Simulation summary

compound	symmetry	case	method	result	measured
chalcopyrite AgFeSe2	I-42d, No. 122	transition: Néel	r2SCAN+rVV10 fit to orders	molecular-field Néel point (fit to ordered spin states) 1536 K; θCW (fit to energies of magnetic configurations) -2047 K	-
Cs3Mn2GeCl9	Amm2, No. 38	transition: Néel	r2SCAN+rVV10 fit to orders	molecular-field Néel point (fit to ordered spin states) 166 K; θCW (fit to energies of magnetic configurations) -197 K; spin-wave bandwidth (total-energy mapping method) 18 meV; spin-wave velocity vsw from exchange constants fitted to different magnetic orders 8.8 km/s	-
CrAsO4	Cmmm	transition: Néel	r2SCAN fit to orders, mean field	molecular-field Néel point (fit to ordered spin states) 228 K	-
rock-salt CoO	Fm-3m	transition: Néel	r2SCAN+U fit to orders	molecular-field Néel point (fit to ordered spin states) 351 K; θCW (fit to energies of magnetic configurations) -198 K; spin-wave bandwidth (total-energy mapping method) 68 meV; spin-wave velocity vsw from exchange constants fitted to different magnetic orders 19.7 km/s	Curie-Weiss temperature = -330 K (fcc magnetic ion lattice)
ordered MnSe0.75S0.25	P-6m2, No. 187	transition: Néel	r2SCAN+rVV10 fit to orders	molecular-field Néel point (fit to ordered spin states) 712 K; θCW (fit to energies of magnetic configurations) -1013 K; spin-wave bandwidth (total-energy mapping method) 75 meV; spin-wave velocity vsw from exchange constants fitted to different magnetic orders 34.5 km/s	-